Calculated properties

BaOSe2Si (P212121)
functional: PBE
theoretical minimum direct energy gap: 3.19 eV

Co3Ge2 (C2/m)
functional: r²SCAN
ρ: 8.45 g cm⁻³
energy above the convex hull of competing phases: 303 meV atom⁻¹
cohesive energy: 4.17 eV atom⁻¹
Fermi-level density of states: 0.42 per eV per atom

Fe2NbP2 (I4/mmm)
functional: PBEsol
ρ: 7.44 g cm⁻³
Fermi-level density of states: 0.40 per eV per atom

Na2O5SiV (P4/nmm)
functional: r²SCAN
remark: the magnetic order is undecided
largest local moment: 0.71 μB
magnetisation μ0M: 0.00 T
min(E_non-FM) − EFM: 0.0 meV per magnetic atom

EuIn4Ir (Cmcm)
functional: r²SCAN
ΔEf: -0.49 eV atom⁻¹

MgMnN2 (I-42d)
functional: r²SCAN
V/N: 11.5 A^3/atom

F2NPa (Cmcm)
functional: r²SCAN+rVV10
ΔEf: -3.01 eV atom⁻¹

AgBiCl6Cs2 double perovskite (Fm-3m)
functional: derived from G₀W₀@HSE06
G0W0 correction to the HSE06 band gap: 0.95 eV

Ba3CaAu2Bi2 (P42/mcm)
functional: r²SCAN+rVV10
bulk modulus K: 36 GPa

Ni2Sc3Si3 (Cmcm)
functional: PBE
shear modulus G: 74 GPa
tensile modulus: 186 GPa

MoReV2 (Fm-3m)
functional: r²SCAN
ΔEf: -0.33 eV atom⁻¹

delafossite YCuO2 (R-3m)
functional: DD-r²SCANH with spin-orbit coupling
theoretical band-gap energy: 4.54 eV
observed: YCuO2 (phase not stated): optical gap = 3.5 eV